r2SCAN run on ε-TiH₂ finished: electronic density of states near the Fermi level (within about 0.2 eV) = 0.322 states/eV per atom, Fermi velocity averaged over the Fermi surface = 2.860 10⁵ m/s, directionally averaged bare plasma frequency = 3.256 eV, in-plane Drude plasma frequency = 3.181 eV, intraband plasma frequency ω_p (E ∥ c) = 3.401 eV, directionally averaged resistivity–mean free path product = 16.09 10⁻¹⁶ Ω m²
PBEsol run on LuH2 in Fm-3m, on the lattice of ScH2 finished: electronic density of states near the Fermi level (within about 0.2 eV) = 0.175 states/eV per atom, Fermi velocity averaged over the Fermi surface = 7.538 10⁵ m/s, directionally averaged bare plasma frequency = 5.516 eV, directionally averaged resistivity–mean free path product = 12.41 10⁻¹⁶ Ω m²
PBEsol run on Ta₂ZrC₃ in I4/mmm, No. 139, in the Hf₂ZrC₃ lattice finished: electronic density of states near the Fermi level (within about 0.2 eV) = 0.323 states/eV per atom
PBE run on Cu3Au-type Pt₃In finished: electronic density of states near the Fermi level (within about 0.2 eV) = 0.778 states/eV per atom, Fermi velocity averaged over the Fermi surface = 3.863 10⁵ m/s, isotropic shear modulus μ (Hill approximation) = 62.78 GPa, Young's modulus (Voigt–Reuss–Hill average) = 170.1 GPa, C11 = 252.4 GPa, C12 = 166.2 GPa
PBEsol run on NbZr3N4 in P-6m2 finished: electronic density of states near the Fermi level (within about 0.2 eV) = 0.380 states/eV per atom
r2SCAN run on Ni3Cu3Sn2 in P-6m2 finished: electronic density of states near the Fermi level (within about 0.2 eV) = 0.527 states/eV per atom, isotropic shear modulus μ (Hill approximation) = 56.94 GPa, Young's modulus (Voigt–Reuss–Hill average) = 152.3 GPa, C11 = 220.3 GPa, C12 = 119.2 GPa, C13 = 115.7 GPa
PBE run on RuAgCu₂ in P4/mmm, No. 123 finished: electronic density of states near the Fermi level (within about 0.2 eV) = 0.601 states/eV per atom
LDA run on RuO₂ in P4₂/mnm, No. 136, +1% uniaxial deformation along [001] finished: electronic density of states near the Fermi level (within about 0.2 eV) = 0.550 states/eV per atom, E(ε) − E(0) = 1.311 meV/atom, uniaxial stress (tension positive) = 4.522 GPa
PBEsol run on NbRuN in P4/nmm, No. 129 finished: electronic density of states near the Fermi level (within about 0.2 eV) = 0.705 states/eV per atom, isotropic shear modulus μ (Hill approximation) = 154.7 GPa, Young's modulus (Voigt–Reuss–Hill average) = 397.6 GPa, C11 = 508.0 GPa, C12 = 281.8 GPa, C13 = 191.2 GPa
LDA run on Tl in P6₃/mmc, No. 194 finished: electronic density of states near the Fermi level (within about 0.2 eV) = 0.393 states/eV per atom, Fermi velocity averaged over the Fermi surface = 12.05 10⁵ m/s
LDA run on CuRu3 in P4/mmm finished: electronic density of states near the Fermi level (within about 0.2 eV) = 1.226 states/eV per atom, Fermi velocity averaged over the Fermi surface = 3.968 10⁵ m/s
r2SCAN run on YNi2P2 in I4/mmm finished: electronic density of states near the Fermi level (within about 0.2 eV) = 0.292 states/eV per atom, directionally averaged bare plasma frequency = 4.210 eV, in-plane Drude plasma frequency = 4.026 eV, intraband plasma frequency ω_p (E ∥ c) = 4.556 eV, directionally averaged resistivity–mean free path product = 15.32 10⁻¹⁶ Ω m², in-plane ρ_0 × λ (⊥ c) = 17.09 10⁻¹⁶ Ω m²
PW91 run on D022 VAl₃, (001) in-plane biaxial strain of +2% (remark: doubtful) finished: electronic density of states near the Fermi level (within about 0.2 eV) = 0.221 states/eV per atom
PBEsol run on TiRhAl₂ in P6̄m2, No. 187, in the TiAgAl₂ lattice finished: electronic density of states near the Fermi level (within about 0.2 eV) = 0.868 states/eV per atom, Fermi velocity averaged over the Fermi surface = 3.001 10⁵ m/s, directionally averaged bare plasma frequency = 4.226 eV, in-plane Drude plasma frequency = 4.675 eV, intraband plasma frequency ω_p (E ∥ c) = 3.143 eV, directionally averaged resistivity–mean free path product = 10.35 10⁻¹⁶ Ω m²
r2SCAN run on CsCl-type SbIn in Pm-3m finished: electronic density of states near the Fermi level (within about 0.2 eV) = 0.547 states/eV per atom, Fermi velocity averaged over the Fermi surface = 11.96 10⁵ m/s, directionally averaged bare plasma frequency = 9.476 eV, directionally averaged resistivity–mean free path product = 7.279 10⁻¹⁶ Ω m²
LDA run on NaGe₂ in P3̄m1, No. 164 finished: electronic density of states near the Fermi level (within about 0.2 eV) = 0.445 states/eV per atom, Fermi velocity averaged over the Fermi surface = 5.153 10⁵ m/s, isotropic shear modulus μ (Hill approximation) = 18.11 GPa, Young's modulus (Voigt–Reuss–Hill average) = 46.69 GPa, C11 = 104.8 GPa, C12 = 31.58 GPa